| crystal | space group | method | remark | formation energy [eV per atom] |
|---|---|---|---|---|
| MgMoSe4 | C2/c | vdW-DF-cx | - | -0.5 |
| Ti2RhPtAl2 | P-6m2 | DFT-PBEsol | - | -0.9 |
| BeCuAgGeS4 | I-4 | MACE-MPA-0 (machine-learned potential) | - | -0.4 |
| Cu2HgTiSSe3 | Cm | DFT-PBEsol | - | -0.5 |
| Rb4HCl3 | Cmmm | PBEsol+D3(BJ) | doubtful: it includes the strain energy of another functional's geometry | -1.6 |
| Cu3Te2 | P-3m1 | DFT (LDA) | - | 0.2 |
| NbZr2TiN4 | Pmm2 | DFT-HSE06 | doubtful: it includes the strain energy of another functional's geometry | -1.6 |
| LaCuSeTe | R-3m | DFT-r2SCAN | - | -1.3 |
| Ti4GeC2Sb | P-6m2 | OFR2 | - | -0.8 |
| chalcopyrite CuBS2 | - | r2SCAN+D4 | - | -0.5 |
| Hg2Zn3Se5 | R3m | TM | doubtful: it includes the strain energy of another functional's geometry | -0.4 |
| SbTe2Se3 | Pm | r2SCAN+SOC | - | 0.0 |
| SrNi2As2 | I4/mmm | DFT-HSE06 | doubtful: it relaxed to a cell whose proportions differ from the given one's by over 8% | -0.7 |
| Ca3Tl3Se2SCl3 | Cm | r2SCAN+rVV10 | - | -1.8 |
| Y3AuCu2 | P4/mmm | DFT-PBEsol | - | -0.4 |
| Sc2MoGa5 | I4mm | DFT-HSE06 | doubtful: it includes the strain energy of another functional's geometry | -0.4 |
| Mn2InSbO6 | R3 | DFT-r2SCAN | not the ground state | -1.8 |
| HfSnTe4 | P3m1 | r2SCAN+rVV10 | doubtful: it includes the strain energy of another functional's geometry | -0.5 |
| La2NbVO8 | I-4m2 | DFT-r2SCAN | - | -3.4 |
| ScSe | P-6m2 | SevenNet-0 (machine-learned potential) | - | -1.6 |
| AuPdAgIn | Pmmm | rMS-RPBEl | - | -0.3 |
| K2PF5 | I4mm | DFT (LDA) | - | -2.7 |
| Zn5S2SeTe2 | I-4m2 | DFT-HSE06 | doubtful: it includes the strain energy of another functional's geometry | -0.8 |
| GePbSi2C3Sn | Cm | DFT-PBEsol | - | 0.6 |
| RbVCl6 | R-3 | DFT (LDA) | - | -1.5 |
| SrCuPtSn2 | I-4m2 | DFT-HSE06 | - | -0.6 |
| ZnIn2S2TeSe | P1 | DFT-r2SCAN | - | -0.7 |
| InGa5Sb6 | R3 | MS2 | doubtful: it includes the strain energy of another functional's geometry | -0.1 |
| CaZn2SO6 | R-3 | DFT (LDA) | doubtful: it includes the strain energy of another functional's geometry | -1.9 |
| W5MoN6 | P-62m | DFT-PBEsol | - | -0.3 |
| Cu2BeSiS3Se | Cm | DFT-PBEsol | - | -0.6 |
| HfRhCuSi2 | I-4m2 | AM05 | - | -0.7 |